- SiO₂(101) (α-cristobalite, 4.9 single silanols/nm²), band of the O-H stretch of OH bonded to Hf (the lower in wavenumber of 2 such; one mode per cell) at the reacting site after the step Hf-O-H* + Ti(OMe)4 → Hf-O-Ti(OMe)3* + MeOH (earlier: HfCl4 binds at O-H and loses Cl as HCl, then H2O replaces the grafted group's Cl with OH, releasing HCl (three times)), cell area 1.6 nm²: rev-vdW-DF2 (remark: such values missed their lab check in r2SCAN+rVV10; the product may have lower forms) harmonic normal-mode frequency 3681 1/cm